Simulation summary

interstitial O near the interface of SiO2 on the polar faces of 4H-SiC, 0.6 Å into the amorphous SiO2 from interface 2, the C face, (000-1), of 4H-SiC against SiO2, bonded to 1 C + 2 Si at charge +2, bonded to 2 Si at charge -2, Fermi level at the VBM of 4H-SiC, against O2 molecules
functional: HSE06
remark: one site in one model; its depth differs with its charge; not checked against measurements
E_form(q = +2): -1.84 eV

gallium mononitride (GaN), manganese–arsenic defect pair (MnGa–AsN), charge -1, spin 5/2, about C3v symmetry, nucleus: As with 3 Ga at 2.25 Å and 1 Mn at 2.35 Å, part of the defect, 2.35 Å from the atom with the most spin
functional: HSE06
eQV_zz/h at the ⁷⁵As nucleus: -45.9 MHz
EFG asymmetry (Vxx − Vyy)/Vzz: 0.00
net spin within the atom's Voronoi cell: 0.049 electrons
local s-channel spin population (PAW-sphere projection): 0.007 electrons
p contribution to the site's PAW-sphere spin magnetisation: -0.002 electrons
d contribution to the site's PAW-sphere spin magnetisation: 0.009 electrons

α-cristobalite SiO2(101) with 4.9 single silanols per nm², band of the C-C stretch of CH bonded to two C and Hf (mixed with the bend of CH bonded to two C and Hf; C-C stretch of CH3 bonded to C; the 3rd highest in wavenumber of 3 such; 2 modes per cell) at the reacting site after the step O-H* + Hf(MeCp)2Me(OMe) → O-Hf(MeCp)2Me* + MeOH, 1.6 nm² cell
functional: PBEsol
remark: not checked against measurements; the product may have lower forms; rough, from few k-points
integrated IR absorption intensity per cell, summed over both in-plane polarisations: 2.3 km/mol

β-Ga2O3:I (C2/m) with [I] = 3.2×10²¹ cm⁻³ (5.56% of the O sites), periodic array of neutral dopants, site next to 3 Ga (1 tetrahedral), undoped r2SCAN lattice, no SOC
functional: HSE06 on r2SCAN geometries
remark: not checked against measurements; the valence band edge is ill-defined
calculated band center of the second-lowest in-gap dopant band relative to E_VBM: 0.79 eV
calculated bottom of the second-lowest impurity band in the gap above the valence band edge: 0.64 eV
calculated second-lowest in-gap impurity-band top, E − E_VBM: 1.15 eV
occupation of the second in-gap impurity band counted up from the lowest: 100 %
I site projection of the second-lowest in-gap defect band: 42 %
iodine-neighbour weight of the 2nd-lowest impurity band in the gap: 6 %

an In dangling bond (backed by two As and two O) near the interface of Al2O3 on In-terminated InAs(001), 1.0 Å into the InAs from interface 1, the upper cation-terminated (001) face of InAs against Al2O3, total charge 0, reaction: In• + H2O → In-OH + H
functional: r2SCAN
remark: one path at one site in one model; the released atom ends up bonded, not free; more than one step, with one saddle converged; only H's modes are counted; not checked against measurements
ΔZPE of the forward barrier for H: -0.263 eV
forward-barrier shift from zero-point motion with deuterium: -0.186 eV
ΔZPE of the reverse barrier with hydrogen: -0.040 eV
zero-point energy correction to the reverse barrier for deuterium: -0.028 eV
zero-point energy correction to the reaction energy, with hydrogen: -0.222 eV
zero-point energy contribution to ΔE of reaction, with deuterium: -0.157 eV

aluminium nitride (AlN), sulfur–lithium defect pair (SN–LiAl), charge +1, spin 1, about Cs symmetry, nucleus: Al with 4 N at 1.87 to 1.89 Å, 1.89 Å from the atom with the most spin, mean of 4 alike
functional: HSE06
²⁷Al CQ: -3.62 MHz
EFG asymmetry (Vxx − Vyy)/Vzz: 0.80
net spin within the atom's Voronoi cell: -0.003 electrons
local s-channel spin population (PAW-sphere projection): -0.003 electrons
p contribution to the site's PAW-sphere spin magnetisation: -0.005 electrons
d contribution to the site's PAW-sphere spin magnetisation: 0.004 electrons

Sb2Te3, recoiling Sb atom, tetradymite structure, bonded to 6 Te, 140-atom cell at 0 K, at r2SCAN+rVV10's lattice, kicked along [-0.07 1 -0.93 -0.04], 44° from pointing at a bonded neighbour, on a line that passes 2.0 Å from the Sb atom 3.8 Å ahead
functional: r2SCAN molecular dynamics
maximum PKA displacement at a recoil energy of 6.91 eV: 2.90 Å
maximum PKA displacement at a recoil energy of 8.29 eV: 3.15 Å
maximum PKA displacement at a recoil energy of 9.09 eV: 3.39 Å
maximum PKA displacement at a recoil energy of 9.95 eV: 3.59 Å

a-In2O3, O atom (bonded to 4 In; 3.43 Å from the defect) at interstitial H (charge +1; as a hydroxyl; nearest metals In at 2.7 Å, In at 2.7 Å, In at 2.7 Å, In at 3.2 Å and In at 3.8 Å)
functional: HSE06 on r2SCAN geometries
remark: such values missed their lab check; a learned potential made the glass; the structure isn't a minimum in HSE06
¹⁷O C_Q: 2.89 MHz

molybdenum monophosphide (MoP) (space group P-6m2, #187), isolated 0.84 nm thick (10-10) slab, [1-210] transport at 300 K, asymmetrically terminated film of 6 atomic planes, P-terminated top side decorated with ordered O adatoms at an areal density of 9.7 nm⁻²
functional: RPBE on rescaled r2SCAN geometries
remark: not checked against measurements; very sensitive to the Fermi level
ballistic conductance per unit width: 5.65 G₀/nm
area-specific ballistic conductance G_bal/A: 0.518 ×10¹⁵ S/m²
ballistic conductance per area normalized to the bulk value: 0.857
bulk-normalized conductivity (CRTA, same τ as bulk): 0.580
ballistic conductance ratio G/G_clean (same crystallographic direction): 0.735

(0001) face of beta-Si3N4 carrying 6.0 NH2 sites and 6.0 NH sites per nm², band of the rock of CH3 bonded to N (the 2nd highest in wavenumber of 3 such; one mode per cell) at the reacting site after the step N-H* + Mo(NtBu)2(NMe2)2 → N-Mo(NtBu)2(NMe2)* + HNMe2, cell area 1.5 nm²
functional: r2SCAN+rVV10
remark: such values missed their lab check in r2SCAN+rVV10; the product may have lower forms
harmonic normal-mode frequency: 1136 cm^-1
harmonic wavenumber ν̃ of the deuterated analogue (D instead of H): 912 cm^-1

reaction Pt(MeCp)(CH3)3* + H* → Pt(MeCp)(CH3)2* + CH4* on Pt(111)
functional: harmonic transition-state theory on rev-vdW-DF2
remark: this method missed its lab check on barriers
log10 k_fwd (s⁻¹ per site, unit coverages) at 200 °C: 1.0
log10 k_fwd (s⁻¹ per site, unit coverages) at 300 °C: 3.2
log10 k_fwd (s⁻¹ per site, unit coverages) at 400 °C: 4.8

gaseous Ni(thd)2(tmeda), from the crystalline phase in P21/c with Z_prim = 4
functional: r2SCAN on an unrelaxed geometry taken from a crystal
energy gap E(S = 0) − E(S = 1): 173 kJ/mol

layered hexagonal (held flat) AlN with Ca on 16.7% of the cation sites and Hf on 16.7% of the cation sites, clamped to the wurtzite phase's (0001) plane at -2% biaxial strain, one quasi-random Al32Ca8Hf8N48 cell
functional: r2SCAN
remark: not checked against measurements
lattice constant a: 3.236 Å
c-axis lattice constant: 4.882 Å

rhombohedral LaAlO3 (space group R-3c), Ti on Al's site, charge +1
functional: r2SCAN
mean Bader charge per atom for 6 O atoms lying 1.9 Å from the defect center: -1.41 e
mean Bader charge per atom for 8 La atoms lying 3.3 Å from the defect center: 2.15 e
mean Bader charge per atom for 2 Al atoms lying 3.8 Å from the defect center: 2.52 e

amorphous La2Hf2O7, reaction Hf-O + H2 → Hf-H + H-O of one molecule with one Hf-O bond, at one 1.98 Å bond picked for a low transition state, with the attacked Hf bonded to 6 O, and the leaving O to 1 Hf and 2 La at angles of 106° and 128° to the bond
functional: r2SCAN on r2SCAN+rVV10 geometries
remark: the same calculation in r2SCAN+rVV10 missed its lab check on reaction energies; a learned potential made the glass; other bonds change too; the search is unsure in glasses with a metal; the attacked bond doesn't fully break; the energy may include a settling of the glass
reaction energy ΔE referenced to the isolated molecule and the bare glass, negative if favorable: 0.66 eV

amorphous GaZnO_x (Ga/Zn = 1/5), H atom (neighbours Zn at 1.68 Å (which has 3 O), Zn at 1.70 Å (3 O); nearest O at 2.52 and 2.62 Å) at an O vacancy with one H 3.4 Å away (charge 0; as H on metal; the missing O was bonded to 1 Ga and 3 Zn; the metals nearest to the vacant site are Ga at 1.6 Å, Zn at 1.9 Å, Zn at 2.4 Å, Zn at 2.5 Å and Zn at 3.3 Å)
functional: LAK on r2SCAN geometries
remark: a learned potential made the glass; the structure isn't a minimum in HSE06; this form is never the stable one in HSE06
l = 0 component of the spin population in the atom's PAW augmentation sphere: 0.001 electrons

initially bare NiSi(010), in the setting Pnma, whose b is the shortest axis, after adsorbing 3.5 O per nm², reaction 1/2 O2(g) → O(surface), 1.13 nm² cell
functional: RPBE//r2SCAN+rVV10
remark: not checked against measurements; a rebuilt layer, which a real surface needn't reach; the starting surface has a lower form
ΔEr averaged over coverage from 0 to this value: -3.25 eV
mean differential reaction energy over the coverage step from 0.9 per nm² to this coverage: -3.34 eV

amorphous In-Ga oxide (In:Ga = 1:2), O atom (bonded to 1 In and 3 Ga; 2.57 Å from the defect) at an O vacancy (charge 0; the missing O was bonded to 1 In and 2 Ga; nearest metals Ga at 1.2 Å, In at 2.2 Å, Ga at 2.6 Å, Ga at 2.8 Å and Ga at 3.5 Å)
functional: r2SCAN
remark: such values missed their lab check; a learned potential made the glass
¹⁷O C_Q: 2.66 MHz
electric-field-gradient (EFG) asymmetry η: 0.52

(100) surface of Si0.5Ge0.5 in the 2×1 reconstruction with one H at each end of every dimer, etch step (*Ge)(*Si)(*SiH)GeH + H(g) → (*Si)(*SiH)GeH2 + *Ge• (H• breaking the Ge-Ge back bond), at a site with one Ge that starts bonded to H at 1.54, Si at 2.40, Si at 2.46 and Ge at 2.44 Å, whose 2.44 Å bond breaks, 1.22 nm² cell
functional: r2SCAN+rVV10
remark: one random arrangement of the alloy
change in outward dipole moment per cell from the initial surface to the adsorbed products: -0.03 e Å

ScAl7N8 (space group Cm, #8), lanthanum-for-aluminum substitution (LaAl), ordered compound, not a random alloy, Wyckoff site 2a, 4 × N at d_avg = 1.91 Å
functional: HSE06
remark: less sure for a partly filled d or f shell; a charge may not be stable; the host's gap may be too narrow
(0/−) CTL below the CBM: 0.08 eV

reactant complex of the gas-phase ligand exchange TaH3Cp2 + Zn(C2H5)2 → TaH2(C2H5)Cp2 + ZnH(C2H5), spin singlet
functional: ωB97X-D3(BJ)
interatomic distance R(Ta-H) for the bond cleaved during the reaction: 1.79 Å
Mayer bond order of the reaction's scissile Ta–H bond: 0.74
interatomic distance R(Zn-C) for the bond cleaved during the reaction: 2.01 Å
Mayer bond order of the reaction's scissile Zn–C bond: 0.94
Ta–C distance (bond formed in the reaction): 4.22 Å
Mayer bond order (MBO) of the Ta–C bond created during the reaction: 0.00

solid Ho(C12H19N2)3 (C12H19N2 has SMILES CC(C)N=C(C#CC1CC1)[N-]C(C)C), disordered molecular crystal modeled as ordered, space group P-1, 2 formula units in the primitive cell
functional: r2SCAN-D4//rev-vdW-DF2
remark: the same calculation in rev-vdW-DF2 missed its lab check on differences between like compounds
static energy of sublimation ΔE_sub, phonons and molecular vibrations excluded: 175.7 kJ/mol
latent heat of sublimation at 298 K, estimated by subtracting 2RT from the static energy: 170.7 kJ/mol
D4 dispersion correction to the static sublimation energy: 127.5 kJ/mol

indium gallium zinc oxide (InGaZnO4), primary knock-on oxygen atom, layered, Ga/Zn-ordered structure, axes b < a < c, bonded to 3 In and 1 Zn, 182-atom cell at 0 K, kicked about 3° off [001], 60° from pointing at a bonded neighbour, on a line that passes 1.7 Å from the Zn atom 4.1 Å ahead, one trajectory after a recoil of 14.3 eV
functional: r2SCAN molecular dynamics
number of surviving Ga vacancies: 0.00
number of surviving In vacancies: 0.00
number of surviving O vacancies: 1
number of surviving Zn vacancies: 0.00
total number of atoms left in interstitial, off-lattice or antisite positions: 1
like-atom replacement count: 0.00

rutile tin(IV) oxide (space group P4_2/mnm, #136), scandium-for-tin substitution (ScSn), total magnetization (μB): 2 for q = +1, 1 for q = 0
functional: HSE06
remark: such values missed their lab check
effective phonon energy ħΩ in charge state +1, along the +1/0 configuration coordinate: 27 meV
E(q = 0, Req of q = +1) − E(q = 0, Req of q = 0): 1.28 eV
electron–phonon coupling strength (Huang–Rhys factor) in charge state 0, from the geometry of charge state +1: 35
effective phonon energy ħΩ in charge state 0, along the +1/0 configuration coordinate: 32 meV

monoclinic ZrO2 (space group P21/c), Mn on Zr's site, net spin 4 μB at charge -1 and 5 μB at charge -2
functional: DD-r2SCAN
remark: the host also self-traps holes; such values missed their lab check
vertical photoluminescence energy for hole capture at charge -2: 1.58 eV
E_abs for hole photoemission to the valence band from q = -1 (vertical): 4.67 eV

amorphous In-Ga-Zn oxide (In:Ga:Zn = 2:3:1), O atom (bonded to 3 In and 1 Zn; 3.46 Å from the defect) at an O vacancy (charge 0; the missing O was bonded to 1 In and 2 Ga; nearest metals Ga at 1.6 Å, In at 1.7 Å, Ga at 2.2 Å, Zn at 2.9 Å and In at 3.1 Å)
functional: r2SCAN
remark: such values missed their lab check; a learned potential made the glass
¹⁷O C_Q: -2.05 MHz
electric-field-gradient (EFG) asymmetry η: 0.23

cubic BAs (space group F-43m), interstitial W, neutral, 1e20 defects/cm³
functional: PBEsol (partly with r2SCAN force constants) + T-matrix and Boltzmann transport
remark: the same calculation in r2SCAN missed its lab check; from a small supercell, whose images affect the defect strongly; the force constants are rough
mean defect-induced phonon scattering rate at 1.5 THz: 3.7 ns⁻¹
mean defect-induced phonon scattering rate at 2 THz: 17 ns⁻¹
mean defect-induced phonon scattering rate at 3 THz: 390 ns⁻¹
mean defect-induced phonon scattering rate at 4 THz: 160 ns⁻¹
mean defect-induced phonon scattering rate at 6 THz: 160 ns⁻¹
mean defect-induced phonon scattering rate at 8 THz: 120 ns⁻¹

Al2Lu (space group Fd-3m, #227), vacancy–carbon defect pair (v_Lu–C_i)
functional: LAK + defect scattering theory
remark: not checked against measurements; a host atom left its site as it relaxed
residual resistivity per atomic percent in the dilute limit: 55.0 μΩ cm per at.%

molybdenum (Mo) (space group Im-3m, #229), random distribution of Ge on the Mo sublattice, defect-to-lattice-site ratio 12.0:100, frozen ions, orientationally averaged
functional: r2SCAN + Kubo-Greenwood on PBEsol geometries
ρ0: 95.2 uOhm cm
residual electrical resistivity normalized by defect concentration: 7.9 μΩ cm per % of sites

CaMgSi2O6 (amorphous), reaction Si-O + NH3 → Si-NH2 + H-O of one molecule with one Si-O bond, in the cleavage product of an individual 1.7 Å Si–O bond chosen for a low-lying transition state, target Si bearing 5 O, departing O shared by 2 Si, bridging angle 126°
functional: r2SCAN+rVV10
remark: a learned potential made the glass; other bonds change too
Si···O separation of the attacked centre and the leaving atom: 2.95 Å
separation between the Si under attack and the incoming molecule's N: 1.80 Å
separation of the migrating hydrogen from the molecule-derived nitrogen: 2.91 Å
distance d(O–H) between the leaving and transferred atoms: 0.98 Å

second transition state in the aqueous oxidation of the Si-Ge bond of Si(OH)-Ge at a corner of a ten-atom cage cut from silicon and capped with H, as on a (111) face, with Si elsewhere (a cluster model of SiGe) by HO2⁻, 3 further explicit waters, etchant at 1 mol/L, multistep oxidation; at this point: Ge-O forms, Si-Ge breaks and O-O breaks
functional: B3LYP-D4/C-PCM
silicon–germanium separation along the bond to the leaving group: 2.743 Å
magnitude of the imaginary frequency ν‡: 387 cm^-1

a regular Al-O bond near the interface of Al2SiO5 on GaN(0001), 1.1 Å into the amorphous Al2SiO5 from interface 2, the N face, (000-1), of GaN against Al2SiO5, total charge 0, reaction: Al-O + H2 → Al-H + H-O
functional: r2SCAN + transition-state theory with a kT/h prefactor
remark: one path at one site in one model; the bonds that change differ from those named; not checked against measurements
log10 of the ZPE-corrected forward rate constant in s⁻¹ at 125 °C: -3.9
log10 of the ZPE-corrected forward rate constant in s⁻¹ at 400 °C: 3.2